Computed values

With r²SCAN, we obtain for selenium replacing phosphorus (SeP) (next to 4 In) in AlIn7P2Sb6 (Pm) (1/4 substitution) a calculated gap between filled and empty levels of 0.000 eV.